Computed values

## W3MoSe5Te3 [P3m1]
DFT-PBE results
calculated E_gap: 0.16 eV